DFT results

## orthorhombic Hf0.5Zr0.5O2(100) on amorphous SiO2, Zr atom (bonded to 7 O at 2.06 to 2.39 Å and 1 H at 2.15 Å; bonded to the added H; 6.1 Å into the orthorhombic Hf0.5Zr0.5O2 from the interface) at interstitial H (charge -1; 4.1 Å into the orthorhombic Hf0.5Zr0.5O2 from the interface) in a stack
PBEsol ΔSCF on HSE06 geometries results
remark: atoms' shifts narrowly missed their lab check; one small model of the interface; the alloy is an ordered stand-in
core-level Zr 3d binding-energy shift (relative to the mean line inside the orthorhombic Hf0.5Zr0.5O2 without the defect): -0.15 eV
initial-state part of the Zr 3d shift (relative to the mean line inside the orthorhombic Hf0.5Zr0.5O2 without the defect): 0.00 eV
final-state term of ΔE_B(Zr 3d) relative to the mean E_B inside defect-free orthorhombic Hf0.5Zr0.5O2: -0.15 eV

## monoclinic HfO2 (P21/c), As on Hf's site, charge -1, no free-carrier scattering, 1e20 defects/cm³
HSE06 (partly with r²SCAN force constants) + T-matrix and Boltzmann transport results
remark: the same calculation in r2SCAN missed its lab check on dopants that give free carriers; the defect's scattering is probably a little low; the host's anharmonic force constants fit less well than usual
mean defect-induced phonon scattering rate at 1.5 THz: 1.6 ns⁻¹
mean defect-induced phonon scattering rate at 2 THz: 5.3 ns⁻¹
mean defect-induced phonon scattering rate at 3 THz: 27 ns⁻¹
mean defect-induced phonon scattering rate at 4 THz: 57 ns⁻¹
mean defect-induced phonon scattering rate at 6 THz: 60 ns⁻¹
mean defect-induced phonon scattering rate at 8 THz: 94 ns⁻¹

## the aqueous oxidation of the Si-Si bond of SiH2(OH)-SiH2OH (a cluster model of silicon) by H2O2, 3 further explicit waters, etchant at 1 mol/L, multistep oxidation
PBE0-D3(BJ)/SMD//B3LYP-D4 results
remark: this method missed its lab check; in ωB97M-V/SMD it lies below a neighboring minimum, so is no barrier from that side
ΔG_TS1 vs. isolated reactants (Si–O bond making plus 3 H transfers, T = 25 °C): 72.7 kJ mol⁻¹
Gibbs energy ΔG at 25 °C of transition state 2 (2 hydrogen transfers) referenced to infinitely separated reactants: 73.0 kJ mol⁻¹

## InGaZnO4 (P2/m), Hg on Ga's site, Ga and Zn ordered in rows, charge 0, spin 1/2, about Cs symmetry
PBEsol on HSE06 geometries results
summed spin population Σρ(Ga): 0.00 electrons
summed spin population Σρ(Hg): 0.18 electrons
summed spin population Σρ(In): 0.00 electrons
summed spin population Σρ(O): 0.79 electrons
summed spin population Σρ(Zn): 0.03 electrons

## H adatom defect in free-standing monolayer WSe2 (2H phase)
rev-vdW-DF2 results
remark: the same atoms are lower as another defect; such values missed their lab check
trap level E_t − E_v (+/0): 0.67 eV
trap depth E_c − E_t (+/0): 0.93 eV
charge-state transition energy E(+1/0) on the absolute vacuum scale: -4.64 eV
trap level E_t − E_v (0/−): 1.29 eV
trap depth E_c − E_t (0/−): 0.31 eV
charge-state transition energy E(0/-1) on the absolute vacuum scale: -4.02 eV

## YIr3 (R-3m), r2SCAN structure
HSE06 + Boltzmann transport with a constant mean free path results
remark: not checked against measurements
three-axis-averaged transverse orbital Δρ/ρ(0) at Bℓ = 100 T nm (ℓ the mean free path): 3.1 %
three-axis-averaged transverse orbital Δρ/ρ(0) at Bℓ = 1000 T nm (ℓ the mean free path): 67 %
orbital contribution to the longitudinal magnetoresistance at Bλ = 100 T nm, averaged over x, y and z: 1.4 %
orbital contribution to the longitudinal magnetoresistance at Bλ = 1000 T nm, averaged over x, y and z: 23 %

## Q³ α-cristobalite SiO2(101) surface (4.9 SiOH nm⁻²), band of the O-H stretch of OH bonded to Si (the higher in wavenumber of 2 such; 2 modes per cell) at the reacting site after the step Hf-O-H* + HfCl4 → Hf-O-HfCl3* + HCl (earlier: HfCl4 binds at O-H and loses Cl as HCl, then H2O replaces the grafted group's Cl with OH, releasing HCl (three times)), 1.6 nm² cell
GGA-PBEsol results
remark: not checked against measurements; the product may have lower forms; rough, from few k-points
integrated IR absorption intensity per cell, summed over both in-plane polarisations: 600 km/mol

## bare Cu(111), reaction [C2H3O2]* + Ru(dmbd)(CO)3 → [C2H3O2]Ru(dmbd)(CO)2* + CO (Ru(dmbd)(CO)3 = tricarbonyl(2,3-dimethylbutadiene)ruthenium) at a full inhibitor layer of acetic acid (bound by AcOH → C2H3O2* + ½ H2; 6.7 per nm²), less one molecule per cell,, 1.48 nm² cell, gas at 10 Pa
transition-state theory on r²SCAN+rVV10 results
remark: not checked against measurements; an unconfirmed saddle; with estimated vibrations
log10 of the site-normalized net reaction rate in s⁻¹ at 150 °C, with competing channels neglected: -22.2
log10 of the site-normalized net reaction rate in s⁻¹ at 250 °C, with competing channels neglected: -18.6
log10 of the site-normalized net reaction rate in s⁻¹ at 350 °C, with competing channels neglected: -16.2